Calculations on Ni2TiMg (P4/mmm, no. 123) with r2SCAN yield an occupation n_3d per Ti atom of 3.0, a Ti 3d-band center vs. EF (occupied states) of -2.54 eV, an occupation n_3d per Ni atom of 8.9 and a Ni 3d-band center vs. EF (occupied states) of -2.21 eV.
With r2SCAN, we obtain for In2PdBa (Cmcm, no. 63) an occupation n_5p per In atom of 2.3 and an In 5p-band center vs. EF (occupied states) of -2.41 eV.
Calculations on RhTa6Sb (Pm-3, no. 200) with r2SCAN yield an occupation n_5p per Sb atom of 3.4 and a Sb 5p-band center vs. EF (occupied states) of -5.07 eV.
Calculations on C7H7Br (P2_1, no. 4) with r²SCAN+rVV10 yield an occupation n_2p per C atom of 3.1, an occupation n_1s per H atom of 0.7, an occupied H 1s band centre relative to the VBM of -5.67 eV, an occupation n_4p per Br atom of 5.2 and an occupied Br 4p band centre relative to the VBM of -1.88 eV.
With r2SCAN, we obtain for Ir2CaSrN2 (P-4m2, no. 115) an occupation n_5d per Ir atom of 7.7, an Ir 5d-band center vs. EF (occupied states) of -2.58 eV, an occupation n_2p per N atom of 4.3 and a N 2p-band center vs. EF (occupied states) of -5.01 eV.
With r2SCAN, we obtain for ZnNa2SbH (P2_1/m, no. 11) an occupation n_1s per H atom of 1.6 and an occupied H 1s band centre relative to the VBM of -3.88 eV.
With r2SCAN, we obtain for InAuY (P-62m, no. 189) an occupation n_5p per In atom of 2.4 and an In 5p-band center vs. EF (occupied states) of -2.78 eV.
Calculations on CrCoCs2S4 (Fddd, no. 70) with r²SCAN+rVV10 yield an occupation n_5p per Cs atom of 6.0, an occupied Cs 5p band centre relative to the VBM of -8.81 eV, an occupation n_3d per Co atom of 7.5, an occupied Co 3d band centre relative to the VBM of -3.23 eV, an occupation n_3d per Cr atom of 5.0 and an occupied Cr 3d band centre relative to the VBM of -3.10 eV.
With r²SCAN+rVV10, we obtain for MnTa3Se8 (Imm2) an occupation n_3d per Mn atom of 5.5, a Mn 3d-band center vs. EF (occupied states) of -3.02 eV, an occupation n_5d per Ta atom of 3.9, an occupation n_4p per Se atom of 4.4 and a Se 4p-band center vs. EF (occupied states) of -3.32 eV.
Calculations on SrSnSb (Cmcm) with r²SCAN+rVV10 yield an occupation n_5s per Sn atom of 1.6, a Sn 5s-band center vs. EF (occupied states) of -7.60 eV, an occupation n_5p per Sn atom of 2.6, an occupation n_5s per Sb atom of 1.7, a Sb 5s-band center vs. EF (occupied states) of -9.77 eV and an occupation n_5p per Sb atom of 4.2.
With r2SCAN, we obtain for Fe3VTi2 (P4/mmm, no. 123) an occupation n_3d per Ti atom of 2.9, a Ti 3d-band center vs. EF (occupied states) of -2.04 eV, an occupation n_3d per V atom of 3.9, a V 3d-band center vs. EF (occupied states) of -2.36 eV, an occupation n_3d per Fe atom of 6.8 and a Fe 3d-band center vs. EF (occupied states) of -2.46 eV.
With r2SCAN, we obtain for RuSbTe (Pmn2_1, no. 31) an occupation n_5s per Te atom of 1.7, a Te 5s-band center vs. EF (occupied states) of -11.94 eV, an occupation n_5p per Te atom of 4.0 and a Te 5p-band center vs. EF (occupied states) of -3.78 eV.
With r²SCAN+rVV10, we obtain for GaSr3K3Sb4 (P6_3mc, no. 186) an occupation n_3p per K atom of 6.0, an occupied K 3p band centre relative to the VBM of -14.79 eV, an occupation n_4s per Ga atom of 1.1, an occupied Ga 4s band centre relative to the VBM of -6.80 eV, an occupation n_4p per Ga atom of 2.2 and an occupation n_5s per Sb atom of 1.7.
Calculations on Rh2Y2Si (C2/c, no. 15) with r2SCAN yield an occupation n_4d per Y atom of 1.9, an Y 4d-band center vs. EF (occupied states) of -2.54 eV, an occupation n_4d per Rh atom of 8.4, a Rh 4d-band center vs. EF (occupied states) of -2.82 eV, an occupation n_3p per Si atom of 2.9 and a Si 3p-band center vs. EF (occupied states) of -3.54 eV.
Calculations on Sc2Co (C2/m) with r2SCAN yield an occupation n_3d per Sc atom of 1.9, a Sc 3d-band center vs. EF (occupied states) of -1.47 eV, an occupation n_3d per Co atom of 7.9 and a Co 3d-band center vs. EF (occupied states) of -1.92 eV.
Calculations on Y5SbS4 (Immm, no. 71) with r2SCAN yield an occupation n_4d per Y atom of 2.1, an occupation n_5s per Sb atom of 1.4, a Sb 5s-band center vs. EF (occupied states) of -10.26 eV, an occupation n_5p per Sb atom of 3.8, a Sb 5p-band center vs. EF (occupied states) of -3.21 eV and an occupation n_3p per S atom of 4.7.
With r2SCAN, we obtain for Ni2FeTe2 (P21/m) an occupation n_5p per Te atom of 4.4 and a Te 5p-band center vs. EF (occupied states) of -4.40 eV.
Calculations on BiAl2Pd9 (P4/mmm, no. 123) with r2SCAN yield an occupation n_4d per Pd atom of 9.3, a Pd 4d-band center vs. EF (occupied states) of -2.77 eV, an occupation n_3p per Al atom of 1.9, an Al 3p-band center vs. EF (occupied states) of -3.89 eV, an occupation n_6s per Bi atom of 1.7 and a Bi 6s-band center vs. EF (occupied states) of -11.18 eV.
Calculations on InCu2La2 (Cmmm, no. 65) with r2SCAN yield an occupation n_5s per In atom of 1.2, an In 5s-band center vs. EF (occupied states) of -5.34 eV, an occupation n_5p per In atom of 2.1 and an In 5p-band center vs. EF (occupied states) of -1.49 eV.
Calculations on V2Ca6N6H (R-3, no. 148) with r2SCAN yield an occupation n_3d per V atom of 3.4, an occupied V 3d band centre relative to the VBM of -3.50 eV, an occupation n_2p per N atom of 4.6, an occupied N 2p band centre relative to the VBM of -3.61 eV, an occupation n_1s per H atom of 1.6 and an occupied H 1s band centre relative to the VBM of -4.39 eV.
Calculations on Al4GaCuSe8 (P-42m, no. 111) with r2SCAN yield an occupation n_3d per Cu atom of 9.8, an occupied Cu 3d band centre relative to the VBM of -1.25 eV, an occupation n_4s per Ga atom of 1.0, an occupied Ga 4s band centre relative to the VBM of -8.29 eV, an occupation n_4p per Ga atom of 1.7 and an occupation n_3p per Al atom of 1.6.
With r²SCAN+rVV10, we obtain for FrAsS3 (Immm) an occupation n_4s per As atom of 1.4, an occupied As 4s band centre relative to the VBM of -12.68 eV, an occupation n_4p per As atom of 2.8, an occupation n_3p per S atom of 4.6 and an occupied S 3p band centre relative to the VBM of -1.70 eV.
Calculations on Ta2MnSe2S4 (Cc, no. 9) with r²SCAN+rVV10 yield an occupation n_3d per Mn atom of 5.5, a Mn 3d-band center vs. EF (occupied states) of -2.97 eV, an occupation n_5d per Ta atom of 3.8, an occupation n_4p per Se atom of 4.4, a Se 4p-band center vs. EF (occupied states) of -3.31 eV and an occupation n_3p per S atom of 4.4.
Calculations on Pb3Pt2RhLaCa2 (Amm2, no. 38) with r2SCAN yield an occupation n_5d per La atom of 2.1, a La 5d-band center vs. EF (occupied states) of -2.76 eV, an occupation n_4f per La atom of 0.2, a La 4f-band center vs. EF (occupied states) of -2.01 eV, an occupation n_4d per Rh atom of 8.5 and a Rh 4d-band center vs. EF (occupied states) of -2.14 eV.